Computed values

Compound; Case; Theory; Remark; Ionisation potential shift relative to the clean slab (measured from the bulk valence band maximum, averaged over the two faces) [eV]
a free-standing (101) film of 5 cation layers cut from tetragonal (P42/nmc) Hf0.5Zr0.5O2; indexed on a 3.6 × 3.6 × 5.2 Å cell, Hf and Zr in alternate planes, with 3 HCl taken up on each face per 45 Å² cell; one-shot HSE06 on r2SCAN+rVV10 orbitals and geometries; "not checked against measurements; the bare film is only metastable; it may have no barrier to the lower form; sensitive to the arrangement of H; only metastable"; 0.86